Q: What does LDA give for a 2D sheet of monoclinic InSe [C2/m] (1 layer thick)?
A: The IP is 5.6 eV.

Task: estimate the LAK result for neutral Al on the In site (Al(In)) (site 1 of 2) in In2Ga3AlN6 [P3m1] (36-atom cell, μ_i = μ_i(pure element)) (remark: doubtful: it includes the strain energy of another functional's geometry).
Answer: defect formation energy -3.4 eV

Q: What does PBEsol+D3(BJ) give for the (100) surface of ordered Ga0.2Al0.8P [I-4] (thickness t = 13.1 Å) (remark: doubtful: it includes the strain energy of another functional's geometry)?
A: The specific surface energy is 1.8 J/m2.

Task: estimate the PBE result for the (0001) surface of LiMg2 [P63/mmc] (7.6 Å film).
Answer: mean nearest-neighbour (NN) spacing 3.103 Å, film thickness (nucleus to nucleus) 5.029 Å and shortest interatomic distance 3.103 Å

Task: estimate the PET-OMat-S (machine-learned potential) result for Be2Zn4Te3Se3 [Cm].
Answer: θ_D from the mean sound velocity 271.4 K

Q: What does PBEsol+D3 give for substitutional Si on the N site (Si(N)) (site 6 of 6) in InAl5N6 [P3m1] (1 in every 24 substituted) (remark: doubtful: it includes the strain energy of another functional's geometry)?
A: The energy of substitution is 5.5 eV.

Task: estimate the HSE06@PBE result for the (100) surface of HfGeO4 [Cmmm] (thickness t = 6.5 Å).
Answer: electron affinity χ 5.9 eV

Q: What does HSE06@PBE give for CaZn3O4 [Amm2]?
A: The calculated E_g^dir is 2.893 eV.

Task: estimate the revPBE result for the (100) surface of tetragonal Heusler FeRh2Sb (thickness t = 8.1 Å).
Answer: mean density of states in a window of roughly ±0.2 eV centred on E_F 0.781 states/eV per atom, spin polarization around the Fermi energy -34.59 % and largest atomic spin magnetic moment 3.057 μ_B

Task: estimate the r2SCAN+D3(BJ) result for a 2D sheet of WMoS2Se2 [Pm] (1 layer thick).
Answer: electron affinity χ 4.0 eV

Q: What does PBEsol give for neutral Co on the Zn site (Co(Zn)) (site 1 of 3) in Co2Zn11 [I-43m] (simulation box of 26 atoms) (remark: doubtful)?
A: The total spin magnetic moment of the cell is 2.269 μ_B.

Q: What does r2SCAN give for the (100) surface of Cd5S2Se2Te [Imm2] (thickness t = 6.4 Å)?
A: The electron affinity χ is 3.8 eV.

Task: estimate the rSCAN result for In2GaP3 [Imm2] (remark: doubtful: it includes the strain energy of another functional's geometry).
Answer: E_f -0.4 eV/atom

Task: estimate the MACE-MPA-0 (machine-learned potential) result for a neutral Li interstitial defect (Li(i)) in ordered Si0.5Ge0.5 [Imm2] (Si-rich chemical potentials, 32 atoms per supercell, biaxial ε_∥ = -1.2% in (110)).
Answer: defect formation energy 0.0 eV

Q: What does revPBE give for Ag3Pt [Pm-3m]?
A: The volume per atom is 17 Å³/atom.

Q: What does PBE give for substitutional I on the Br site (I(Br)) in Cs2AgInBr6 [I4/mmm] (1 in every 18 substituted)?
A: The cell length a is 7.968 Å, the lattice constant c is 11.29 Å, the ⟨d⟩ from the doped site to its 2 NNs is 2.911 Å and the ΔV_atom/V_atom is 1.727 %.

Task: estimate the r2SCAN result for Li6CuAl [P-6m2].
Answer: lattice constant c 4.676 Å

Q: What does HSE06@PBE give for ordered Sn0.5Ge0.5Se [P2_1/m]?
A: The calculated E_g^dir is 1.237 eV.

Task: estimate the PBE result for ordered Cs0.25K0.75Br [Im-3m].
Answer: compression modulus 15 GPa

Task: estimate the r2SCAN result for CrF3 [R-3c].
Answer: largest atomic spin magnetic moment 2.432 μ_B
In experiments on CrF3 (R-3c), the ordered moment is 3 μB (rhombohedral VF3 type, for Cr, neutron diffraction).

Task: estimate the HSE06@PBE result for antifluorite Li2S.
Answer: calculated widest band gap in the vicinity of the Fermi level 4.315 eV and calculated highest occupied to lowest unoccupied eigenvalue gap 4.315 eV

Task: estimate the PBEsol result for CsKH2 [R-3m].
Answer: cell length a 4.169 Å and lattice constant c 20.82 Å

Q: What does GFN1-xTB (tight binding) give for ordered Sn0.5Ge0.5 [P6_3mc]?
A: The highest Gamma-point phonon wavenumber of the calculated cell is 235.8 cm-1.

Q: What does PBE give for Li2CoTiO4 [C2/m]?
A: The shortest interatomic distance is 1.992 Å.